First-principles data

| crystal | system | theory | remark | result |
|---|---|---|---|---|
| the intermediate in the aqueous cleavage of the Si-N bond of Si(OH)3-NHSiH3 (a cluster model of silicon nitride) by acid hydrolysis with H3O⁺ | 6 further explicit waters, etchant at 1 mol/L, associative path; at this point: adduct | B3LYP-D4/C-PCM | - | Si-N bond distance (bond to the leaving group) 1.980 Å |
| A-La2O3 | titanium on the lanthanum site, charge 0, spin 1/2, about Cs symmetry, nucleus: O with 5 La at 2.45 to 2.80 Å, 3.35 Å from the atom with the most spin | PBEsol on HSE06 geometries | - | isotropic part of the ¹⁷O hyperfine tensor -0.97 MHz; ¹⁷O anisotropic HFCC A_aniso (A∥ = A_iso + 2A_aniso) -0.09 MHz; electric quadrupole interaction constant eQV_zz/h of O-17 0.71 MHz; ∫(ρ↑ − ρ↓) dV over the atom's Voronoi cell 0.001 electrons |
| reaction Ir(acac)(CO)2* → Ir(acac)(CO)* + CO* on Ir(111) precovered with 2.5 acac per nm² | 1.61 nm² cell, acac: acetylacetonate | optB88-vdW//rev-vdW-DF2 | the same calculation in rev-vdW-DF2 missed its lab check on clean surfaces' barriers | activation energy (E_a) relative to the adsorbed reactant state 0.21 eV; TS energy vs. gas-phase reactant -1.47 eV; transition-state energy relative to that on the clean surface, both referenced to the gas phase 1.08 eV |
| gas-phase dissociative electron attachment e⁻ + Sc(SMe)3 → Sc(SMe)2 + SMe⁻ | - | B2GP-PLYP-D3(BJ)//ωB97X-D3(BJ) | not checked against measurements | thermochemical reaction threshold ΔE(0 K) 2.20 eV |
| Si-substituted GaSb (F-43m, Ga-site dopant fraction 6.25%, dopant concentration 1.1×10²¹ cm⁻³) | periodic array of neutral dopants, at the undoped r2SCAN+rVV10 lattice, no spin-orbit coupling | TASK on r2SCAN geometries | not checked against measurements | L-valley energy relative to the conduction band minimum in the undoped host 0.225 eV; doping shift ΔE_L − ΔE_c of the CB valley at L relative to the band edge 0.021 eV; energy of the conduction-band valley 0.81 of the way from the zone centre to X in the undoped crystal, measured from the conduction-band edge 0.683 eV; change in E_valley − E_c on doping for the conduction valley at k = 0.81 ΓX 0.020 eV |
| a free-standing (101) film of 4 cation layers cut from polar orthorhombic (Pca21) Hf0.5Zr0.5O2 | polar axis c, Hf and Zr in alternate planes, with 1 × (OH⁻ added on the positive face and H⁺ added on the negative face) per 37 Å² cell | r2SCAN+rVV10 | not checked against measurements | bulk-referenced out-of-plane strain between cation planes 2 and 3 (labeled from the face with positive bound polarization charge) 6.8 %; bulk-referenced out-of-plane strain between cation planes 3 and 4 (labeled from the face with positive bound polarization charge) -12.1 % |
| Zr(C2H4)F3 adsorbed on Al-terminated D023-ZrAl3(110) | - | rev-vdW-DF2 | - | net Bader charge of the adsorbate -2.41 e; work function change upon adsorption at one adsorbate per 1.47 nm² -0.16 eV; ω_max of the adsorbate (harmonic) 2967 cm^-1 |
| atomic F adsorbed on Al/Cu-terminated θ-CuAl2(101) | - | optB88-vdW//rev-vdW-DF2 | the same calculation in rev-vdW-DF2 missed its lab check | surface binding energy of the adsorbate, E_b (negative if bound) -5.45 eV; formation energy ΔE_f with respect to gaseous HF and H2 -1.66 eV |